Computed values

1. In6Ga2Bi in C2/m, (010) surface, 7.0 Å film: PET-OMAD-S (machine-learned potential) surface energy γ 0.40 J m⁻²
2. CdCu2GeS4 in I-42m, (100) surface, 8.2 Å thick film: PET-OMat-S+D3(BJ) (machine-learned potential) surface energy γ 1.05 J m⁻²
3. Mn3Ir in Pm-3m, (111) surface, 4.1 Å film: DFT-r2SCAN (remark: doubtful) surface energy γ 1.49 J m⁻²
4. MgCa5 in P4/mmm, (110) surface, 11.1 Å thick film: rMS-RPBEl (remark: doubtful: it includes the strain energy of another functional's geometry) surface energy γ 0.46 J m⁻²
5. AlCoRuHf in F-43m, (110) surface, 8.6 Å thick film: MACE-MPA-0 (machine-learned potential) surface energy γ 2.03 J m⁻²
6. In2CuAu8 in Immm, (001) surface, 17.7 Å thick film: HISS (remark: doubtful: it includes the strain energy of another functional's geometry) surface energy γ 0.87 J m⁻²
7. CaAuIn in Pnma, (100) surface, 7.3 Å film: DFT-PBEsol surface energy γ 0.93 J m⁻²
8. Ni4Rh in I4/mmm, (110) surface, 5.4 Å thick film: DFT-PBEsol surface energy γ 2.57 J m⁻²
9. Al3CuTi4 in R3m, (11-20) surface, 5.7 Å thick film: EAM (force field) (remark: doubtful: the cells may differ in a second way, such as a distortion that only some of them made, so their differences needn't come from the stated change) surface energy γ 1.32 J m⁻²
10. PtCaP in P63/mmc, (11-20) surface, 8.0 Å thick film: DFT-PBEsol surface energy γ 1.33 J m⁻²
11. Al3InP3Sb in R3m, (11-20) surface, 6.1 Å thick film: DFT-PBEsol surface energy γ 0.77 J m⁻²
12. AgBa2LiP2 in P-6m2, (11-20) surface, 11.1 Å thick film: WC (remark: doubtful: it includes the strain energy of another functional's geometry) surface energy γ 0.81 J m⁻²